Crystal; Case; Method; Elastic strain energy [meV atom⁻¹]; Average in-plane stress (tensile positive) [N/m]
HfS2Se2Sn; sheet, +1.5% in-plane biaxial strain; CHGNet 0.3.0 (machine-learned potential); 1.814; 0.466